Calculated properties

With SCAN, we obtain for TiIrRhIn in #119 (+1% biaxial strain in the (001) plane, other dimensions held) a density of states within about 0.2 eV of the Fermi energy of 0.284 states/eV per atom and an average electron speed at the Fermi level of 6.461 10⁵ m/s.